We ran DFT (r2SCAN) on double perovskite BiYBa2O6 (Fm-3m, No. 225) and found that its bulk over shear modulus is 1.69, its longitudinal sound speed is 5.74 km/s, its transverse sound speed is 3.30 km/s, its mean sound speed is 3.66 km/s, its Debye temperature is 433 K and its minimum lattice thermal conductivity is 1.1 W/(m K).

We ran DFT (r2SCAN) on Zn5Fe (Cm, No. 8) and found that its resistivity times mean free path along worst axis is 14.9 ×10⁻¹⁶ Ω m² and its spin polarisation of current is 72 %.

We ran DFT (r2SCAN) on Zn10Au4Ag (R-3m, No. 166) and found that its electrons per atom (filled shells, Ag 4d) is 9.9, its band centre from the Fermi level (filled shells, Ag 4d) is -5.49 eV, its electrons per atom (filled shells, Au 5d) is 9.8, its band centre from the Fermi level (filled shells, Au 5d) is -5.20 eV, its electrons per atom (filled shells, Zn 3d) is 10 and its band centre from the Fermi level (filled shells, Zn 3d) is -7.51 eV.

When InZnCa2 (P4/mmm, No. 123) is calculated with DFT (r2SCAN), the states at the Fermi level per eV per atom of its element (Ca 3d) is 0.46, the states at the Fermi level per eV per atom of its element (Zn 3d) is 0.006, the states at the Fermi level per eV per atom of its element (In 5s) is 0.044 and the states at the Fermi level per eV per atom of its element (In 5p) is 0.64.

We ran DFT (r2SCAN) on Ac4Ce3LaN8 (R-3m, No. 166) and found that its volume is 18.8 Å³ per atom.

We ran hybrid DFT (HSE06) on Fe4OF7 (P21, No. 4) and found that its calculated least direct gap is 1.93 eV.

When Al16Fe3Y4 (P4/mmm, No. 123) is calculated with DFT (r2SCAN), the nearest neighbours (Fe–Al) is 2.38 Å, the nearest neighbours (Al–Al) is 2.60 Å and the nearest neighbours (Y–Al) is 3.02 Å.

We ran DFT (r2SCAN) on KGaCr2O8 (C2/m) and found that its elastic constant (C44) is 20.0 GPa, its elastic constant (C55) is 13.2 GPa, its elastic constant (C66) is 27.0 GPa, its elastic constant (C15) is -9.3 GPa, its elastic constant (C25) is -3.6 GPa and its elastic constant (C35) is -3.4 GPa.

When C10H20Br2GeS4 (P2/c, No. 13) is calculated with r2SCAN+rVV10, the bulk over shear modulus is 3.08, the longitudinal sound speed is 2.88 km/s, the transverse sound speed is 1.37 km/s, the mean sound speed is 1.54 km/s, the Debye temperature is 205 K and the minimum lattice thermal conductivity is 0.62 W/(m K).

When Tl5BrCl4 (R-3m, No. 166) is calculated with r2SCAN+rVV10, the distance to the next valence band is 0.38 eV.

When Al2MoV5 (P-4m2, No. 115) is calculated with DFT (r2SCAN), the net magnetic moment is 0.34 μB per atom.

When In3CuIr2La3 (P-62m, No. 189) is calculated with DFT (r2SCAN), the unscreened plasma energy of free electrons is 3.71 eV, the least unscreened plasma energy over polarisations is 2.81 eV, the lowest plasmon is 12.74 eV, the plasmonic quality −ε1/ε2 at 633 nm is 0.22, the sunlight absorbed by an opaque piece is 41 % and the daylight through a 10 nm film is 25 %.